DFT results

an AgCu2Zn3(110) slab in P4/mmm, #123 (8.0 Å slab) was studied in hybrid DFT (HSE06) (remark: doubtful), where its mean density of states in a window of roughly ±0.2 eV centred on EF equals 0.332 states/eV per atom. The (100) surface of BaMgPtGe2 in I-4m2 (4.4 Å film) was studied in r2SCAN+SOC (remark: doubtful), where its mean density of states in a window of roughly ±0.2 eV centred on EF equals 0.486 states/eV per atom. a La3Ag3In(010) slab in P-1, #2 (11.2 Å slab) was studied in hybrid DFT (HSE06), where its mean density of states in a window of roughly ±0.2 eV centred on EF equals 0.829 states/eV per atom. Within optPBE-vdW, a CuZn3Ga(010) slab in Cmcm, #63 (5.7 Å slab) (remark: doubtful) is found to have a mean density of states in a window of roughly ±0.2 eV centred on EF of 0.284 states/eV per atom. The (11-20) surface of Ti4GaC2As in P-6m2 (7.7 Å film) was studied in hybrid DFT (HSE06), where its mean density of states in a window of roughly ±0.2 eV centred on EF equals 0.385 states/eV per atom. Within HISS, the (110) surface of Co3Ni2Si5 in P4/mmm (7.9 Å film) is found to have a mean density of states in a window of roughly ±0.2 eV centred on EF of 0.255 states/eV per atom. ThAu2In in Fm-3m was studied in DFT (r2SCAN) (remark: doubtful), where its mean density of states in a window of roughly ±0.2 eV centred on EF equals 0.416 states/eV per atom and its ⟨vF⟩ equals 8.861 10⁵ m/s. The (10-11) surface of Y4SeS2 in R-3m (10.0 Å film) was studied in r2SCAN+D3(BJ), where its mean density of states in a window of roughly ±0.2 eV centred on EF equals 0.635 states/eV per atom. an AgCuAl3(110) slab in I4mm, #107 (4.0 Å slab) was studied in DFT (r2SCAN) (remark: doubtful), where its mean density of states in a window of roughly ±0.2 eV centred on EF equals 0.416 states/eV per atom. Within hybrid DFT (HSE06), the (100) surface of TaNb7 in I4/mmm (6.9 Å film) (remark: doubtful) is found to have a mean density of states in a window of roughly ±0.2 eV centred on EF of 0.860 states/eV per atom. Within DFT (PBEsol), a ScGe(001) slab in Pnma, #62 (8.1 Å slab) is found to have a mean density of states in a window of roughly ±0.2 eV centred on EF of 0.916 states/eV per atom. Within optB88-vdW, a CaAu2In(10-10) slab in P6_3/mmc, #194 (4.1 Å slab) is found to have a mean density of states in a window of roughly ±0.2 eV centred on EF of 0.383 states/eV per atom. Within DFT (PBEsol), a LaBi2Sb2(001) slab in Cmcm, #63 (4.7 Å slab) is found to have a mean density of states in a window of roughly ±0.2 eV centred on EF of 0.419 states/eV per atom. Within DFT (PBEsol), TiVW in P4/nmm is found to have a mean density of states in a window of roughly ±0.2 eV centred on EF of 1.467 states/eV per atom, a G_Hill of 41.11 GPa, a VRH Young's modulus of 114.7 GPa, an elastic modulus C11 of 295.8 GPa, an elastic modulus C12 of 126.7 GPa and an elastic modulus C13 of 135.7 GPa. Within DFT (r2SCAN), a Hf2Ni2Zn3(100) slab in C2/m, #12 (12.3 Å slab) is found to have a mean density of states in a window of roughly ±0.2 eV centred on EF of 0.588 states/eV per atom. an In3PAs2(10-10) slab in P-3m1, #164 (3.4 Å slab) was studied in MS-B86bl (remark: doubtful), where its mean density of states in a window of roughly ±0.2 eV centred on EF equals 0.433 states/eV per atom. Within SCAN+rVV10, an Y3Al(111) slab in Pm-3m, #221 (5.4 Å slab) (remark: doubtful) is found to have a mean density of states in a window of roughly ±0.2 eV centred on EF of 1.495 states/eV per atom. Within DFT-LDA, a CrGe(10-10) slab in P6/mmm, #191 (10.0 Å slab) is found to have a mean density of states in a window of roughly ±0.2 eV centred on EF of 0.777 states/eV per atom. an Au4Ag3Sn2(110) slab in C2/m, #12 (7.7 Å slab) was studied in hybrid DFT (HSE06), where its mean density of states in a window of roughly ±0.2 eV centred on EF equals 0.259 states/eV per atom. a Mg2Y3In(110) slab in P4/mmm, #123 (8.0 Å slab) was studied in hybrid DFT (HSE06), where its mean density of states in a window of roughly ±0.2 eV centred on EF equals 0.822 states/eV per atom. Within DFT (r2SCAN), a (100) surface slab of HfZrMo (~8 Å thick, outermost Zr replaced by Sc) is found to have a mean density of states in a window of roughly ±0.2 eV centred on EF of 1.258 states/eV per atom. Within v2-sregTM, a (0001) surface slab of Ti2W3 (~9 Å thick ({111} of the parent cubic lattice), outermost Ti replaced by Ge) is found to have a mean density of states in a window of roughly ±0.2 eV centred on EF of 0.873 states/eV per atom. Within DFT-LDA, Y2RuCo in Fm-3m, #225 is found to have a mean density of states in a window of roughly ±0.2 eV centred on EF of 0.588 states/eV per atom and a ⟨vF⟩ of 5.207 10⁵ m/s. Within DFT (r2SCAN), CrTiHfN3 in P3m1, #156 (remark: not the ground state) is found to have a mean density of states in a window of roughly ±0.2 eV centred on EF of 0.327 states/eV per atom, a spin polarization near EF of -6.76 % and a maximum local spin moment of 2.381 Bohr magnetons. a LaAg4Al2(100) slab in I4/mmm, #139 (10.4 Å slab) was studied in r2SCAN+SOC (remark: doubtful), where its mean density of states in a window of roughly ±0.2 eV centred on EF equals 0.492 states/eV per atom. Within DFT-LDA, a (10-10) surface slab of RuZn2Si (thickness ≈ 10 Å, indices referred to the ordered cell, Co substituted for the outermost Ru) (remark: doubtful) is found to have a mean density of states in a window of roughly ±0.2 eV centred on EF of 0.431 states/eV per atom. Within DFT (PBEsol), the (11-20) surface of TaMoN2 in P-3m1 (8.6 Å film) is found to have a mean density of states in a window of roughly ±0.2 eV centred on EF of 0.479 states/eV per atom. Within DFT (PBEsol), a W4Mo(100) slab in I4/m, #87 (10.6 Å slab) is found to have a mean density of states in a window of roughly ±0.2 eV centred on EF of 0.735 states/eV per atom. Within HSE12s, Au2GeBi2 in P-1, #2 is found to have a mean density of states in a window of roughly ±0.2 eV centred on EF of 0.367 states/eV per atom. Au5Cu3 in P4/mmm, #123 was studied in DFT (PBEsol), where its mean density of states in a window of roughly ±0.2 eV centred on EF equals 0.306 states/eV per atom. a Ti2Cr2C3N(11-20) slab in R-3m, #166 (5.9 Å slab) was studied in DFT (r2SCAN), where its mean density of states in a window of roughly ±0.2 eV centred on EF equals 0.526 states/eV per atom. Within DFT (r2SCAN), La3RhNi2Sn3 in P-62m, #189 is found to have a mean density of states in a window of roughly ±0.2 eV centred on EF of 0.400 states/eV per atom.